Computed values

Formula	Case	Functional	Remark	Result
a-InGaZnO4 (cooling rate 3 K/ps)	O atom (bonded to 1 In, 1 Ga and 1 Zn; 3.67 Å from the defect) at an O vacancy with one H 2.3 Å away (charge -1; as H on metal; the missing O was bonded to 2 In and 1 Ga; the metals nearest to the vacant site are Ga at 1.4 Å, In at 1.8 Å, In at 2.2 Å, Ga at 3.3 Å and Zn at 3.5 Å)	DFT (r2SCAN)	not checked against measurements; a learned potential made the glass; metals trap two of the electrons, and in HSE06 such forms are almost never as stable as charge +1; without the cell's charged background, about 0.2 eV higher per unit of positive charge; with the core hole its sign may differ	initial-state O 1s binding-energy shift (relative to its element's mean in the defect-free film) -0.22 eV; initial-state O 1s binding-energy shift (relative to the same atom without the defect) 0.02 eV
clean Ru(0001) surface	band of the rock of CH3 bonded to N (mixed with the antisymmetric N-C stretch of CH3 bonded to N; the 3rd highest in wavenumber of 3 such; 6 modes per cell) at the reacting site after the step Ti(NMe2)4 → Ti(NMe2)3* + NMe2*, computational cell 1.0 nm² in area	rev-vdW-DF2	not checked against measurements; the product may have lower forms	infrared intensity (per cell, field normal to the surface) 0.8 km/mol
[WO2F2(OH)2]3− in water	octahedrally coordinated, doublet spin state	ωB97M-V/SMD//B3LYP-D4 with no outer waters	-	intrinsic atomic orbital charge on W 1.85 e; mean intrinsic atomic orbital charge per F ligand -0.75 e; mean intrinsic atomic orbital charge per hydroxide ligand -0.64 e; mean intrinsic atomic orbital charge per oxo ligand -1.04 e; intrinsic atomic orbital charge on the most positive H 0.362 e; spin population on W 0.85
the transition state of the gas-phase ligand exchange TiH3F + SiH4 → TiH4 + SiH3F	singlet path	ωB97X-D3(BJ)	-	Ti-F distance (breaking bond) 1.96 Å; Ti-F Mayer bond order (breaking bond) 0.39; Si-H distance (breaking bond) 1.72 Å; Si-H Mayer bond order (breaking bond) 0.45; Ti-H distance (forming bond) 1.79 Å; Ti-H Mayer bond order (forming bond) 0.51